DFT results

According to r2SCAN+SOC, the (110) Ba2Se3 surface [I4_1md] (12.8 Å thick film) has a calculated smallest valence-to-conduction band gap at the same k-point of 1.429 eV. According to HISS+SOC, the (010) Ag2HgSiSe3Te surface [Cm] (4.2 Å thick film) has a calculated smallest valence-to-conduction band gap at the same k-point of 2.828 eV. According to HISS, TeAsCl [P6_3mc] has a calculated smallest valence-to-conduction band gap at the same k-point of 1.938 eV and a harmonic mean of the directional hole effective masses of 0.733 m_e. At the HISS+SOC level, the (010) RbC surface [Pnma] (11.7 Å thick film) shows a calculated smallest valence-to-conduction band gap at the same k-point of 3.653 eV. According to DFT-HSE06, the (10-10) surface of SiSn [P-3m1] (14.7 Å film, hydrogen-capped) has a calculated smallest valence-to-conduction band gap at the same k-point of 1.294 eV and a surface formation energy with respect to the bulk and H2 molecules of 0.237 J/m². At the HSEsol level, a two-dimensional crystal of Hf3S3Se2Te [R3] (1-layer) shows a calculated smallest valence-to-conduction band gap at the same k-point of 2.011 eV. According to r2SCAN+rVV10, PbTe2 [Pa-3] has a calculated smallest valence-to-conduction band gap at the same k-point of 0.664 eV. According to DFT-r2SCAN, Ga6PAs5 [Cm] has a calculated smallest valence-to-conduction band gap at the same k-point of 1.153 eV. At the DFT-r2SCAN level, the (10-10) Cs2LaAgI6 surface [P-3m1] (7.2 Å thick film) shows a calculated smallest valence-to-conduction band gap at the same k-point of 3.225 eV. At the optB88-vdW level, CsAuF6 [R-3] shows a calculated smallest valence-to-conduction band gap at the same k-point of 2.307 eV. At the DFT-PBEsol level, a (11-20) film of KNaGe2As2 (about 8 Å thick, with In for the outermost Na) shows a calculated smallest valence-to-conduction band gap at the same k-point of 0.572 eV. At the DFT-r2SCAN level, the (010) ordered ZnS0.2Se0.4Te0.4 surface [Cm] (6.1 Å thick film) shows a calculated smallest valence-to-conduction band gap at the same k-point of 2.410 eV.